Simulation summary

* atomic C on the mixed Al/Ir-terminated IrAl(110) surface: rev-vdW-DF2 d_min(C–Al), adsorbate C to surface Al 1.97 Å, d_min(C–Ir), adsorbate C to surface Ir 2.04 Å
* reaction SiHF₃* → SiHF₂* + F* on Ru/Si-terminated CsCl-type RuSi(110): rev-vdW-DF2 (remark: this method missed its lab check; the barrier may be too low, as DFT didn't follow the whole path; it probably has a faster way to split; DFT didn't follow the whole path) transition-state energy relative to the gas-phase reactant 0.76 eV
* MnP-type NiSi (Pnma, No. 62), substitutional Hf on the Ni site: RPBE (remark: not checked against measurements) lowest principal elastic dipole moment (positive sign: defect expands the lattice) 14.3 eV, intermediate eigenvalue of the elastic dipole tensor (positive for lattice expansion) 14.8 eV, largest principal value of the elastic dipole tensor (positive for lattice expansion) 16.8 eV
* HCl on fluorinated β-Ga₂O₃(010) (2.9 terminal F and 8.7 bridging F per nm²), molecularly adsorbed at 0.73 per nm²: RPBE-D3//r2SCAN+rVV10 (remark: not checked against measurements; partly dissociated, with a bond stretched by over 18%; the surface is metastable, as it has a lower form) adsorption energy, defined as E(adsorbate/surface) − E(surface) − E(free adsorbate) -0.67 eV